## the reaction Zr(N(CH3)2)* → Zr* + N(CH3)2* on Si-terminated ZrSi2(021) (axes c < a < b)
harmonic transition-state theory on rev-vdW-DF2 results
remark: this method missed its lab check on barriers; the barrier may be too low, as DFT didn't follow the whole path
log₁₀ of the forward rate constant k$_{f}$ (s⁻¹) at 200 °C: -3.4
log₁₀ of the forward rate constant k$_{f}$ (s⁻¹) at 300 °C: -0.8
log₁₀ of the forward rate constant k$_{f}$ (s⁻¹) at 400 °C: 1.0
log₁₀(k_−1/s⁻¹), reverse step, per site with θ = 1 for each reacting adsorbate, T = 300 °C: 1.9

## HF* → F* + H* on F-precovered Mo(321) (10.8 F atoms/nm²), periodic surface cell of 1.11 square nanometres
harmonic transition-state theory on r2SCAN+rVV10//rev-vdW-DF2 results
remark: the same calculation in rev-vdW-DF2 missed its lab check on clean surfaces' barriers; the barrier may be too high, as the path starts above the reactants' lowest state
log₁₀ of the forward rate constant k$_{f}$ (s⁻¹) at 200 °C: 6.9
log₁₀ of the forward rate constant k$_{f}$ (s⁻¹) at 300 °C: 7.8
log₁₀ of the forward rate constant k$_{f}$ (s⁻¹) at 400 °C: 8.4
log₁₀(k_−1/s⁻¹), reverse step, per site with θ = 1 for each reacting adsorbate, T = 300 °C: 0.8
log10 of the probability of reaction per impinging gas molecule at 300 °C, provided the layer does not block it: -3.8

## elementary step SiH$_{3}$I* → SiH$_{3}$* + I* at the Co/Si-terminated (100) surface of CoSi
harmonic transition-state theory on r2SCAN+rVV10//rev-vdW-DF2 results
remark: the same calculation in rev-vdW-DF2 missed its lab check on barriers; it probably has a faster way to split; the slab's lower magnetic state isn't used
log₁₀ of the forward rate constant k$_{f}$ (s⁻¹) at 200 °C: 9.2
log₁₀ of the forward rate constant k$_{f}$ (s⁻¹) at 300 °C: 9.8
log₁₀ of the forward rate constant k$_{f}$ (s⁻¹) at 400 °C: 10.2
log₁₀(k_−1/s⁻¹), reverse step, per site with θ = 1 for each reacting adsorbate, T = 300 °C: 8.0
log₁₀ of the surface reaction probability per collision from the gas phase at 300 °C: 0.0

## CH$_{3}$N* → CH$_{2}$N* + H* on Co(0001)
harmonic transition-state theory on rev-vdW-DF2 results
remark: this method missed its lab check on barriers
log₁₀ of the forward rate constant k$_{f}$ (s⁻¹) at 200 °C: 6.3
log₁₀ of the forward rate constant k$_{f}$ (s⁻¹) at 300 °C: 7.4
log₁₀ of the forward rate constant k$_{f}$ (s⁻¹) at 400 °C: 8.2
log₁₀(k_−1/s⁻¹), reverse step, per site with θ = 1 for each reacting adsorbate, T = 300 °C: 7.5

## Al(C$_{2}$H$_{5}$)$_{2}$Cl* → Al(C$_{2}$H$_{5}$)Cl* + C$_{2}$H$_{5}$* on Al-terminated RuAl(100)
harmonic transition-state theory on r2SCAN+rVV10//rev-vdW-DF2 results
remark: the same calculation in rev-vdW-DF2 missed its lab check on barriers; the saddle has no imaginary mode on a rigid slab
log₁₀ of the forward rate constant k$_{f}$ (s⁻¹) at 200 °C: 2.3
log₁₀ of the forward rate constant k$_{f}$ (s⁻¹) at 300 °C: 4.2
log₁₀ of the forward rate constant k$_{f}$ (s⁻¹) at 400 °C: 5.5
log₁₀(k_−1/s⁻¹), reverse step, per site with θ = 1 for each reacting adsorbate, T = 300 °C: 8.2
log₁₀ of the surface reaction probability per collision from the gas phase at 300 °C: 0.0

## the reaction CH3CH2CH2CH2* → CH3CH2CH2CH* + H* on N/Ti-terminated TiN(100)
harmonic transition-state theory on rev-vdW-DF2 results
remark: this method missed its lab check on barriers
log₁₀ of the forward rate constant k$_{f}$ (s⁻¹) at 200 °C: -6.8
log₁₀ of the forward rate constant k$_{f}$ (s⁻¹) at 300 °C: -3.4
log₁₀ of the forward rate constant k$_{f}$ (s⁻¹) at 400 °C: -1.0
log₁₀(k_−1/s⁻¹), reverse step, per site with θ = 1 for each reacting adsorbate, T = 300 °C: 7.8

## C$_{2}$H$_{4}$(ads) → CH$_{2}$CH(ads) + H(ads) on Rh(111) at a CH precoverage of 4.0 nm⁻², periodic surface cell of 1.01 square nanometres
harmonic transition-state theory on rev-vdW-DF2 results
remark: this method missed its lab check on clean surfaces' barriers
log₁₀ of the forward rate constant k$_{f}$ (s⁻¹) at 200 °C: 10.1
log₁₀ of the forward rate constant k$_{f}$ (s⁻¹) at 300 °C: 10.5
log₁₀ of the forward rate constant k$_{f}$ (s⁻¹) at 400 °C: 10.7
log₁₀(k_−1/s⁻¹), reverse step, per site with θ = 1 for each reacting adsorbate, T = 300 °C: 9.0

## F atom transfer from adsorbed SiClF$_{2}$ to the Si-terminated C54-TiSi$_{2}$(111) surface, leaving SiClF*
harmonic transition-state theory on rev-vdW-DF2 results
remark: this method missed its lab check on barriers
log₁₀ of the forward rate constant k$_{f}$ (s⁻¹) at 200 °C: 8.0
log₁₀ of the forward rate constant k$_{f}$ (s⁻¹) at 300 °C: 8.8
log₁₀ of the forward rate constant k$_{f}$ (s⁻¹) at 400 °C: 9.3
log₁₀(k_−1/s⁻¹), reverse step, per site with θ = 1 for each reacting adsorbate, T = 300 °C: 11.8

## COH* → CO* + H* step on the Ni-terminated δ-Ni$_{2}$Si(100) slab (axes b < a < c)
harmonic transition-state theory on r2SCAN+rVV10//rev-vdW-DF2 results
remark: the same calculation in rev-vdW-DF2 missed its lab check on barriers
log₁₀ of the forward rate constant k$_{f}$ (s⁻¹) at 200 °C: 8.1
log₁₀ of the forward rate constant k$_{f}$ (s⁻¹) at 300 °C: 9.0
log₁₀ of the forward rate constant k$_{f}$ (s⁻¹) at 400 °C: 9.6
log₁₀(k_−1/s⁻¹), reverse step, per site with θ = 1 for each reacting adsorbate, T = 300 °C: -6.8

## H scission step SiH$_{3}$OC(CF$_{3}$)(CHC(CF$_{3}$)(O))* → SiH$_{2}$OC(CF$_{3}$)(CHC(CF$_{3}$)(O))* + H* on the (211) facet of Ir
harmonic transition-state theory on optB88-vdW//rev-vdW-DF2 results
remark: the same calculation in rev-vdW-DF2 missed its lab check on barriers; it probably has a faster way to split; the saddle is mainly another motion than the bond's breaking
log₁₀ of the forward rate constant k$_{f}$ (s⁻¹) at 200 °C: 12.0
log₁₀ of the forward rate constant k$_{f}$ (s⁻¹) at 300 °C: 12.1
log₁₀ of the forward rate constant k$_{f}$ (s⁻¹) at 400 °C: 12.1
log₁₀ of the surface reaction probability per collision from the gas phase at 300 °C: 0.0

## reaction RuO(PhEt)* → RuO* + PhEt* on Ru(10-11), PhEt: ethylbenzene
harmonic transition-state theory on RPBE//rev-vdW-DF2 results
log₁₀ of the forward rate constant k$_{f}$ (s⁻¹) at 200 °C: 11.5
log₁₀ of the forward rate constant k$_{f}$ (s⁻¹) at 300 °C: 11.8
log₁₀ of the forward rate constant k$_{f}$ (s⁻¹) at 400 °C: 11.9
log₁₀(k_−1/s⁻¹), reverse step, per site with θ = 1 for each reacting adsorbate, T = 300 °C: 8.9

## formation of CH$_{4}$* and Al* from Al(CH$_{3}$)* and H* on Cu(111)
harmonic transition-state theory on rev-vdW-DF2 results
remark: this method missed its lab check on barriers
log10(k$_{f}$/s⁻¹) at 200 °C, per site at unit coverages: -6.0
log10(k$_{f}$/s⁻¹) at 300 °C, per site at unit coverages: -2.7
log10(k$_{f}$/s⁻¹) at 400 °C, per site at unit coverages: -0.4
log₁₀(k_−1/s⁻¹), reverse step, per site with θ = 1 for each reacting adsorbate, T = 300 °C: -0.1

## the reaction AlClI* → AlI* + Cl* on Al-terminated Al3Ti(110)
harmonic transition-state theory on rev-vdW-DF2 results
remark: this method missed its lab check on barriers
log₁₀ of the forward rate constant k$_{f}$ (s⁻¹) at 200 °C: 8.2
log₁₀ of the forward rate constant k$_{f}$ (s⁻¹) at 300 °C: 9.0
log₁₀ of the forward rate constant k$_{f}$ (s⁻¹) at 400 °C: 9.5
log₁₀(k_−1/s⁻¹), reverse step, per site with θ = 1 for each reacting adsorbate, T = 300 °C: 12.3

## the reaction CH2NH* → CH2* + NH* on Pt(111)
harmonic transition-state theory on RPBE//rev-vdW-DF2 results
log₁₀ of the forward rate constant k$_{f}$ (s⁻¹) at 200 °C: -4.9
log₁₀ of the forward rate constant k$_{f}$ (s⁻¹) at 300 °C: -1.6
log₁₀ of the forward rate constant k$_{f}$ (s⁻¹) at 400 °C: 0.7
log₁₀(k_−1/s⁻¹), reverse step, per site with θ = 1 for each reacting adsorbate, T = 300 °C: -1.3
log₁₀ of the surface reaction probability per collision from the gas phase at 300 °C: -15.0

## elementary step C$_{2}$H$_{6}$_ads → 2 CH$_{3}$_ads at the Si-terminated tetragonal WSi$_{2}$(112) surface
harmonic transition-state theory on optB88-vdW//rev-vdW-DF2 results
remark: the same calculation in rev-vdW-DF2 missed its lab check on barriers
log₁₀ of the forward rate constant k$_{f}$ (s⁻¹) at 200 °C: -8.9
log₁₀ of the forward rate constant k$_{f}$ (s⁻¹) at 300 °C: -5.2
log₁₀ of the forward rate constant k$_{f}$ (s⁻¹) at 400 °C: -2.5
log₁₀(k_−1/s⁻¹), reverse step, per site with θ = 1 for each reacting adsorbate, T = 300 °C: -16.3
log₁₀ of the surface reaction probability per collision from the gas phase at 300 °C: -16.7

## cyclo[CH(SiH$_{2}$)CHCHCHCH]* ⟶ cyclo[CH(SiH)CHCHCHCH]* + H* on Mo$_{3}$Si(110) with Si termination
harmonic transition-state theory on rev-vdW-DF2 results
remark: this method missed its lab check on barriers
log₁₀ of the forward rate constant k$_{f}$ (s⁻¹) at 200 °C: 10.0
log₁₀ of the forward rate constant k$_{f}$ (s⁻¹) at 300 °C: 10.8
log₁₀ of the forward rate constant k$_{f}$ (s⁻¹) at 400 °C: 11.5
log₁₀(k_−1/s⁻¹), reverse step, per site with θ = 1 for each reacting adsorbate, T = 300 °C: 13.1

## decomposition of adsorbed SiFI2 to adsorbed SiI2 and adsorbed F on the silicon-terminated (10-11) face of hexagonal MoSi2
harmonic transition-state theory on rev-vdW-DF2 results
remark: this method missed its lab check on barriers; an adsorbate has partly split
log₁₀ of the forward rate constant k$_{f}$ (s⁻¹) at 200 °C: 5.2
log₁₀ of the forward rate constant k$_{f}$ (s⁻¹) at 300 °C: 6.5
log₁₀ of the forward rate constant k$_{f}$ (s⁻¹) at 400 °C: 7.3

## CH$_{3}$N(CH$_{3}$)CH$_{2}$CH(CH$_{2}$)O* → CH$_{3}$N(CH$_{3}$)CH$_{2}$CHCH$_{2}$* + O* on the Al-terminated θ-CuAl$_{2}$(001) surface
harmonic transition-state theory on optB88-vdW//rev-vdW-DF2 results
remark: the same calculation in rev-vdW-DF2 missed its lab check on barriers; the surface itself rearranges
log₁₀ of the forward rate constant k$_{f}$ (s⁻¹) at 200 °C: 10.2
log₁₀ of the forward rate constant k$_{f}$ (s⁻¹) at 300 °C: 10.8
log₁₀ of the forward rate constant k$_{f}$ (s⁻¹) at 400 °C: 11.2

## the reaction MoO2Cl2* + H* → MoO2Cl* + HCl* on Mo/N-terminated β-Mo2N(001)
harmonic transition-state theory on rev-vdW-DF2 results
remark: this method missed its lab check on barriers; probably too high; only an estimate, as no saddle converged
log10(k$_{f}$/s⁻¹) at 200 °C, per site at unit coverages: -11.7
log10(k$_{f}$/s⁻¹) at 300 °C, per site at unit coverages: -7.0
log10(k$_{f}$/s⁻¹) at 400 °C, per site at unit coverages: -3.7
log₁₀(k_−1/s⁻¹), reverse step, per site with θ = 1 for each reacting adsorbate, T = 300 °C: 12.0

## reaction TiCl4* + SiI3* → TiCl3* + SiClI3* on Si-terminated TiSi(210) (axes b < c < a)
harmonic transition-state theory on rev-vdW-DF2 results
remark: this method missed its lab check on barriers; an adsorbate has partly split; close to its periodic image, so may depend on the cell's size; only an estimate, as no saddle converged
log10(k$_{f}$/s⁻¹) at 200 °C, per site at unit coverages: -3.9
log10(k$_{f}$/s⁻¹) at 300 °C, per site at unit coverages: -1.0
log10(k$_{f}$/s⁻¹) at 400 °C, per site at unit coverages: 1.1
log₁₀(k_−1/s⁻¹), reverse step, per site with θ = 1 for each reacting adsorbate, T = 300 °C: 2.9

## cleavage of hydrogen from surface-bound H$_{2}$O, with OH and H both staying adsorbed, on NiSi$_{2}$(111) terminated by silicon
harmonic transition-state theory on r2SCAN+rVV10//rev-vdW-DF2 results
remark: the same calculation in rev-vdW-DF2 missed its lab check on barriers
log₁₀ of the forward rate constant k$_{f}$ (s⁻¹) at 200 °C: 8.6
log₁₀ of the forward rate constant k$_{f}$ (s⁻¹) at 300 °C: 9.2
log₁₀ of the forward rate constant k$_{f}$ (s⁻¹) at 400 °C: 9.6
log₁₀(k_−1/s⁻¹), reverse step, per site with θ = 1 for each reacting adsorbate, T = 300 °C: -3.0
log₁₀ of the surface reaction probability per collision from the gas phase at 300 °C: -3.1

## reaction cyclo[CCHCHCHCHCH]* → CHCHCHCHCHC* on Ru/Si-terminated CsCl-type RuSi(110)
harmonic transition-state theory on r2SCAN+rVV10//rev-vdW-DF2 results
remark: the same calculation in rev-vdW-DF2 missed its lab check on barriers
log₁₀ of the forward rate constant k$_{f}$ (s⁻¹) at 200 °C: -3.9
log₁₀ of the forward rate constant k$_{f}$ (s⁻¹) at 300 °C: -0.9
log₁₀ of the forward rate constant k$_{f}$ (s⁻¹) at 400 °C: 1.1
log10 of the reverse rate coefficient in s⁻¹ at 300 °C: 7.4

## elementary step BF(ads) + H(ads) → HF(ads) + B(ads) on W(110)
harmonic transition-state theory on rev-vdW-DF2 results
remark: this method missed its lab check on barriers; only an estimate, as no saddle converged
log10(k$_{f}$/s⁻¹) at 200 °C, per site at unit coverages: -12.8
log10(k$_{f}$/s⁻¹) at 300 °C, per site at unit coverages: -8.1
log10(k$_{f}$/s⁻¹) at 400 °C, per site at unit coverages: -4.8
log₁₀(k_−1/s⁻¹), reverse step, per site with θ = 1 for each reacting adsorbate, T = 300 °C: 9.2

## decomposition of Al(CH$_{3}$CH(CH$_{2}$)CH$_{3}$)2Cl* to Al(CH$_{3}$CH(CH$_{2}$)CH$_{3}$)Cl* and CH$_{3}$CH(CH$_{2}$)CH$_{3}$* on the Al/Rh-terminated (110) surface of RhAl
harmonic transition-state theory on RPBE//rev-vdW-DF2 results
remark: an adsorbate has partly split
log₁₀ of the forward rate constant k$_{f}$ (s⁻¹) at 200 °C: 9.6
log₁₀ of the forward rate constant k$_{f}$ (s⁻¹) at 300 °C: 10.2
log₁₀ of the forward rate constant k$_{f}$ (s⁻¹) at 400 °C: 10.6

## reaction AlCpCl2* → AlCpCl* + Cl* on Al/Sc-terminated Al3Sc(111)
harmonic transition-state theory on optB88-vdW//rev-vdW-DF2 results
remark: the same calculation in rev-vdW-DF2 missed its lab check on barriers
log₁₀ of the forward rate constant k$_{f}$ (s⁻¹) at 200 °C: 11.3
log₁₀ of the forward rate constant k$_{f}$ (s⁻¹) at 300 °C: 11.5
log₁₀ of the forward rate constant k$_{f}$ (s⁻¹) at 400 °C: 11.7
log₁₀(k_−1/s⁻¹), reverse step, per site with θ = 1 for each reacting adsorbate, T = 300 °C: 10.6
log₁₀ of the surface reaction probability per collision from the gas phase at 300 °C: 0.0

## Ta(CH$_{3}$O)$_{3}$(NH)_ads → Ta(CH$_{3}$OH)(CH$_{3}$O)$_{2}$N_ads on TaN(10$\bar{1}$1) (ε phase, N surface termination)
harmonic transition-state theory on optB88-vdW//rev-vdW-DF2 results
remark: the same calculation in rev-vdW-DF2 missed its lab check on barriers
log₁₀ of the forward rate constant k$_{f}$ (s⁻¹) at 200 °C: 1.1
log₁₀ of the forward rate constant k$_{f}$ (s⁻¹) at 300 °C: 3.3
log₁₀ of the forward rate constant k$_{f}$ (s⁻¹) at 400 °C: 4.9
log10 of the reverse rate coefficient in s⁻¹ at 300 °C: 9.6